Formula; System; Method; Remark; Result
S at the Σ5 (001) twist grain boundary in fcc Ir; one solute atom per 0.74 nm²; PBEsol; only its sign in r2SCAN was checked against measurements; change in Griffith work of interfacial separation per solute atom (Rice-Wang, negative if embrittling), solute kept at the site where cleavage finds it -2.87 eV
Ti substituting for Ni at the (110) twin boundary in MnP-type NiSi; one solute atom per 0.68 nm²; RPBE; "not checked against measurements; the fracture surfaces are metastable"; Rice-Wang strengthening energy per solute atom (positive = strengthening, negative = embrittling), solute in its most stable site on either fracture surface -0.39 eV
C replacing Si at the commensurate interface of B20 CoSi(001) with O-terminated α-quartz SiO2(0001); one impurity atom per 1.54 nm², near-coincidence match of 8:7 surface cells, in-plane rotation 0°, misfit accommodated by straining SiO2 2.9% and 1.8%; r2SCAN; "this method missed its lab check; an idealized interface, with no sites tried inside the SiO2; the partner has distorted; the host has moments that may be an artifact; the interface was relaxed in a higher electronic state; the conductor would break within itself first; the fracture surfaces are metastable; the bare oxygen-rich face may have a lower form"; "Rice-Wang change in work of separation per solute atom, solute on the CoSi fracture surface (negative if embrittling) -1.33 eV; W_sep(segregated) − W_sep(clean) per unit area, solute on the CoSi fracture surface -0.14 J/m²"
silicon at the coincidence-lattice interface of rhodium (111) with the titanium-terminated (111) face of TiN; one impurity atom per 1.00 nm², near-coincidence match of 16:13 surface cells, in-plane rotation 13.9°, misfit accommodated by straining TiN -0.4% and -0.4%; RPBE; "the same calculation in r2SCAN missed its lab check; an idealized interface, with no sites tried inside the TiN; the conductor would break within itself first"; change in ideal work of separation per segregant atom, Rice-Wang thermodynamic model, segregant on the Rh fracture surface (negative if embrittling) -0.54 eV
P at the Σ3 (112)[1-10] symmetric tilt grain boundary in fcc Cu; one solute atom per 0.63 nm²; r2SCAN; only its sign was checked against measurements; "change in Griffith work of interfacial separation per solute atom (Rice-Wang, negative if embrittling), solute kept at the site where cleavage finds it -0.58 eV; change in work of separation per unit area (solute left in its as-cleaved position) -0.15 J/m²"
Al at the (10-13)[1-210] symmetric tilt grain boundary of hcp Ru; one solute per 0.67 nm² of boundary area; PBEsol; only its sign in r2SCAN was checked against measurements; Rice-Wang strengthening energy per solute atom (positive = strengthening, negative = embrittling), solute in its most stable site on either fracture surface -0.84 eV
F at the Σ5 symmetric tilt grain boundary with [001] tilt axis and (210) GB plane in bcc Mo; one solute per 0.89 nm² of boundary area; r2SCAN; only its sign was checked against measurements; "Rice-Wang strengthening energy per solute atom (positive = strengthening, negative = embrittling), solute in its most stable site on either fracture surface -3.27 eV; solute-induced change in work of separation, with the solute at its most stable site on either fracture surface -0.59 J/m²"
Cl at the coincidence-site interface formed by Rh(111) and wurtzite-type AlN(000-1) with N termination; one impurity atom per 0.75 nm², near-coincidence match of 4:3 surface cells, in-plane rotation 30°, misfit accommodated by straining AlN -0.1% and -0.1%; r2SCAN; "this method missed its lab check; an idealized interface, with no sites tried inside the AlN"; "change in ideal work of separation per segregant atom, Rice-Wang thermodynamic model, segregant on the Rh fracture surface (negative if embrittling) -3.33 eV; solute-induced change in work of separation, with the solute on the Rh side after fracture -0.71 J/m²"
N at the Σ5 (310)[001] symmetric tilt grain boundary in fcc Rh; one solute atom per 0.91 nm²; RPBE; only its sign in r2SCAN was checked against measurements; change in Griffith work of interfacial separation per solute atom (Rice-Wang, negative if embrittling), solute kept at the site where cleavage finds it -1.07 eV
interstitial B at the coincidence interface of Al-terminated θ-CuAl2(001) with O-terminated α-quartz SiO2(0001); one impurity atom per 1.08 nm², near-coincidence match of 3:5 surface cells, in-plane rotation 15°, misfit accommodated by straining SiO2 3.5% and -0.4%; PBEsol; "the same calculation in r2SCAN missed its lab check; an idealized interface, with no sites tried inside the SiO2; the partner has distorted; the conductor would break within itself first; the fracture surfaces are metastable; the bare oxygen-rich face may have a lower form"; Rice-Wang change in work of separation per solute atom, solute on the CuAl2 fracture surface (negative if embrittling) 0.62 eV
interstitial boron at the coincidence boundary between NiAl(110) and the O-terminated (0001) surface of α-quartz SiO2; one impurity atom per 1.74 nm², near-coincidence match of 15:8 surface cells, in-plane rotation 30°, misfit accommodated by straining SiO2 2.9% and 0.8%; RPBE; "the same calculation in r2SCAN missed its lab check; an idealized interface, with no sites tried inside the SiO2; the partner has distorted; the fracture surfaces are metastable; the conductor would break within itself first; the bare oxygen-rich face may have a lower form"; Rice-Wang change in work of separation per solute atom, solute on the NiAl fracture surface (negative if embrittling) 0.50 eV
P on the Al sublattice at the Σ5 (210)[001] symmetric tilt GB of Cu3Au-type Al3Sc; one solute per 1.12 nm² of boundary area; r2SCAN; not checked against measurements; "change in Griffith work of interfacial separation per solute atom (Rice-Wang, negative if embrittling), solute kept at the site where cleavage finds it -0.39 eV; change in work of separation per unit area (solute left in its as-cleaved position) -0.06 J/m²; free surface segregation energy E_seg (bulk Al3Sc substitutional reference, solute not moved from its as-cleaved site, exothermic negative) -1.36 eV"
interstitial C at the coincidence interface of NiAl(110) with bcc Ta(110); Γ = 1/0.70 atoms/nm², 2:3 interface supercell, twisted by 0°, Ta lattice strained 0.1% and 0.1%; PBEsol; "the same calculation in r2SCAN missed its lab check; an idealized interface, with no sites tried inside the Ta; the conductor would break within itself first"; Rice-Wang change in work of separation per solute atom, solute on the NiAl fracture surface (negative if embrittling) 1.59 eV
C at the coincidence boundary between Ru (0001) and 3C-SiC (111) terminated by Si; one impurity atom per 0.76 nm², near-coincidence match of 4:3 surface cells, in-plane rotation 30°, misfit accommodated by straining SiC 1.4% and 1.4%; RPBE; "the same calculation in r2SCAN missed its lab check; an idealized interface, with no sites tried inside the SiC"; change in ideal work of separation per segregant atom, Rice-Wang thermodynamic model, segregant on the Ru fracture surface (negative if embrittling) -0.97 eV
O at the Σ5 symmetric tilt grain boundary with [001] tilt axis and (210) GB plane in bcc W; one solute per 0.90 nm² of boundary area; RPBE; only its sign in r2SCAN was checked against measurements; Rice-Wang strengthening energy per solute atom (positive = strengthening, negative = embrittling), solute in its most stable site on either fracture surface -2.46 eV
carbon at the coincidence interface of copper (111) with silicon-terminated 3C-SiC(111); one impurity atom per 0.72 nm², near-coincidence match of 13:9 surface cells, in-plane rotation 13.9°, misfit accommodated by straining SiC -1.4% and -1.4%; r2SCAN; "this method missed its lab check; an idealized interface, with no sites tried inside the SiC; the conductor would break within itself first"; "change in ideal work of separation per segregant atom, Rice-Wang thermodynamic model, segregant on the Cu fracture surface (negative if embrittling) 0.04 eV; solute-induced change in work of separation, with the solute on the Cu side after fracture 0.01 J/m²"
RuAl (CsCl prototype), Σ5 (210)[001] symmetric tilt grain boundary, interstitial F; one solute per 1.19 nm² of boundary area; RPBE; not checked against measurements; Rice-Wang strengthening energy per solute atom (positive = strengthening, negative = embrittling), solute in its most stable site on either fracture surface -3.65 eV
Cu at the coincidence interface of Al(111) with Al2-terminated α-Al2O3(0001); one impurity atom per 0.83 nm², near-coincidence match of 3:1 surface cells, in-plane rotation 30°, misfit accommodated by straining Al2O3 2.8% and 2.8%; RPBE; "the same calculation in r2SCAN missed its lab check; an idealized interface, with no sites tried inside the Al2O3; the interface's composition is only metastable; the fracture surfaces are metastable; the conductor would break within itself first"; Rice-Wang change in work of separation per solute atom, solute on the Al2O3 fracture surface (negative if embrittling) 0.33 eV
Rh-substituting W at the [001] symmetric tilt Σ5 (310) grain boundary in CsCl-type RhAl; one solute per 0.84 nm² of boundary area; r2SCAN; not checked against measurements; "Rice-Wang strengthening energy per solute atom (positive = strengthening, negative = embrittling), solute in its most stable site on either fracture surface 0.85 eV; solute-induced change in work of separation, with the solute at its most stable site on either fracture surface 0.16 J/m²; free surface segregation energy E_seg (bulk RhAl substitutional reference, solute in its lowest-energy site on either fracture surface, exothermic negative) -0.03 eV"
silver at the coincidence-lattice interface of copper (111) with the nitrogen-terminated (111) face of TiN; one impurity atom per 0.66 nm², near-coincidence match of 4:3 surface cells, in-plane rotation 30°, misfit accommodated by straining TiN -2.4% and -2.4%; r2SCAN; "this method missed its lab check; an idealized interface, with no sites tried inside the TiN"; "Rice-Wang change in work of separation per solute atom, solute on the TiN fracture surface (negative if embrittling) -0.24 eV; W_sep(segregated) − W_sep(clean) per unit area, solute on the TiN fracture surface -0.06 J/m²"
B at the coincidence interface of Ru(0001) with β-Si3N4(0001); one solute atom per 1.58 nm², matched at 25:3 surface cells, rotated by 30°, Si3N4 strained by 2.6% and 2.6%; RPBE; "the same calculation in r2SCAN missed its lab check; an idealized interface, with no sites tried inside the Si3N4; includes a transfer of charge that parted faces wouldn't have"; Rice-Wang change in work of separation per solute atom, solute on the Si3N4 fracture surface (negative if embrittling) 1.26 eV
Cl substituting for Al at the coincidence interface of RuAl(110) with Si-terminated 3C-SiC(111); one solute atom per 1.64 nm², matched at 13:20 surface cells, rotated by 16.1°, SiC strained by 0.8% and -1.3%; r2SCAN; "this method missed its lab check; an idealized interface, with no sites tried inside the SiC; the host has moments that may be an artifact; includes a transfer of charge that parted faces wouldn't have"; "Rice-Wang change in work of separation per solute atom, solute on the SiC fracture surface (negative if embrittling) -2.08 eV; W_sep(segregated) − W_sep(clean) per unit area, solute on the SiC fracture surface -0.20 J/m²"
H at the coincidence interface of Cu(111) with two sheets of graphene; one solute atom per 0.66 nm², matched at 12:13 surface cells, rotated by 16.1°, graphene strained by -1.5% and -1.5%; rev-vdW-DF2; "the same calculation in r2SCAN missed its lab check; an idealized interface, with no sites tried inside the graphene"; change in ideal work of separation per segregant atom, Rice-Wang thermodynamic model, segregant on the Cu fracture surface (negative if embrittling) -0.06 eV
S at the Mo/TiN coincidence phase boundary, (110) plane of Mo against the Ti-terminated (111) plane of TiN; one impurity atom per 0.98 nm², near-coincidence match of 14:13 surface cells, in-plane rotation 0.8°, misfit accommodated by straining TiN 0.2% and -2.7%; PBEsol; "the same calculation in r2SCAN missed its lab check; an idealized interface, with no sites tried inside the TiN"; change in ideal work of separation per segregant atom, Rice-Wang thermodynamic model, segregant on the Mo fracture surface (negative if embrittling) -2.91 eV
interstitial N at the coincidence interface of Si-terminated CoSi2(111) with two sheets of graphene; one solute per 1.10 nm² of interface, 3:7 surface-cell match, rotation angle 10.9°, graphene under 0.1% and 0.1% in-plane strain; rev-vdW-DF2; "the same calculation in r2SCAN missed its lab check; an idealized interface, with no sites tried inside the graphene"; Rice-Wang change in work of separation per solute atom, solute on the CoSi2 fracture surface (negative if embrittling) 0.01 eV
oxygen incorporated interstitially at the coincidence phase boundary between (001)-oriented TiSi2 in the C54 structure and Ti-terminated, (111)-oriented TiN; 1.38 nm² per solute atom, 7:19 coincidence of surface unit cells, 4.2° in-plane rotation, strain in TiN of -3.1% and -3.6%, a-axis shortest and c-axis longest; PBEsol; "the same calculation in r2SCAN missed its lab check; an idealized interface, with no sites tried inside the TiN; the host has moments that may be an artifact; the interface was relaxed in a higher electronic state; the conductor would break within itself first"; Rice-Wang change in work of separation per solute atom, solute on the TiSi2 fracture surface (negative if embrittling) -0.26 eV
P substituting for Co at the coincidence interface of Si-terminated CoSi2(111) with Ti(0001); Γ = 1/0.86 atoms/nm², 7:12 interface supercell, twisted by 10.9°, Ti lattice strained -2.2% and -2.2%; r2SCAN; "this method missed its lab check; an idealized interface, with no sites tried inside the Ti; the partner has distorted; the fracture surfaces are metastable; the host has moments that may be an artifact; the interface was relaxed in a higher electronic state; the conductor would break within itself first"; "change in ideal work of separation per segregant atom, Rice-Wang thermodynamic model, segregant on the Ti fracture surface (negative if embrittling) -2.02 eV; solute-induced change in work of separation, with the solute on the Ti side after fracture -0.38 J/m²"
Co segregant at the coincidence interface between Rh(111) and β-Si3N4(0001); one impurity atom per 1.56 nm², near-coincidence match of 25:3 surface cells, in-plane rotation 30°, misfit accommodated by straining Si3N4 2% and 2%; RPBE; "the same calculation in r2SCAN missed its lab check; an idealized interface, with no sites tried inside the Si3N4"; change in ideal work of separation per segregant atom, Rice-Wang thermodynamic model, segregant on the Rh fracture surface (negative if embrittling) 0.01 eV
B at the coincidence boundary between Mo (110) and 3C-SiC (111) terminated by Si; one impurity atom per 0.84 nm², near-coincidence match of 6:5 surface cells, in-plane rotation 19.5°, misfit accommodated by straining SiC 2.3% and 0.2%; RPBE; "the same calculation in r2SCAN missed its lab check; an idealized interface, with no sites tried inside the SiC"; change in ideal work of separation per segregant atom, Rice-Wang thermodynamic model, segregant on the Mo fracture surface (negative if embrittling) -0.49 eV
Ti substituted for Si at the (211) twin boundary of C11b-type WSi2; one solute per 0.85 nm² of boundary area; RPBE; not checked against measurements; change in Griffith work of interfacial separation per solute atom (Rice-Wang, negative if embrittling), solute kept at the site where cleavage finds it 1.28 eV
interstitial N at the metastable form of the coincidence interface of C54 TiSi2(001) with N-terminated wurtzite AlN(000-1); 0.79 nm² per solute atom, 4:9 coincidence of surface unit cells, 0.1° in-plane rotation, strain in AlN of 2.5% and 1.9%, a-axis shortest and c-axis longest; RPBE; "the same calculation in r2SCAN missed its lab check; an idealized interface, with no sites tried inside the AlN; the clean interface may be only metastable; the conductor would break within itself first; includes a transfer of charge that parted faces wouldn't have"; Rice-Wang change in work of separation per solute atom, solute on the AlN fracture surface (negative if embrittling) 0.70 eV
Al segregated to the coincidence interface between Mo(110) and Ru(0001); Γ = 1/1.05 atoms/nm², 15:16 interface supercell, twisted by 24.7°, Ru lattice strained 3% and 0.9%; PBEsol; "the same calculation in r2SCAN missed its lab check; an idealized interface, with no sites tried inside the Ru"; change in ideal work of separation per segregant atom, Rice-Wang thermodynamic model, segregant on the Mo fracture surface (negative if embrittling) -0.58 eV